Simulation summary

K₆CuSi₂O₈ (No. 2), P replacing O (PO) (site 4 of 4), substituted fraction x = 1/16 by r2SCAN => largest atomic spin magnetic moment 0.611 μ_B
(001)-oriented SrAgCrTe₃ surface (No. 11), thickness t = 9.4 Å by r2SCAN => largest atomic spin magnetic moment 3.572 μ_B
(110)-oriented MnBiO₄ surface (No. 141), thickness t = 5.1 Å by LDA => largest atomic spin magnetic moment 1.760 μ_B
NdTlS2 (R-3m), (11-20) surface, 4.1 Å film by HSE06 => largest atomic spin magnetic moment 2.852 μ_B
In₂Si₂O₇ (No. 12), W replacing In (WIn), substituted fraction x = 1/6 by DSH (remark: doubtful: differences from other cells or methods may come from unequal k-meshes, smearings or other settings) => largest atomic spin magnetic moment 1.780 μ_B
K2MnH6 (Fm-3m), Bi substituting for Mn, 1 in 4 by MN15-L => largest atomic spin magnetic moment 3.630 μ_B
(101)-oriented Cu₂CoBr₄ surface (No. 121), thickness t = 14.8 Å by HSE06 => largest atomic spin magnetic moment 2.651 μ_B
Cs₂MnBr₆ (No. 225) by r2SCAN => largest atomic spin magnetic moment 3.270 μ_B